crystal  method  remark  electronic DOS in a window of about ±0.2 eV centered on the Fermi energy [states/eV per atom]
beta-PdCu  DFT (LDA)  doubtful: the average over energy may be far from the value at the Fermi level itself, and can even change the other way  0.962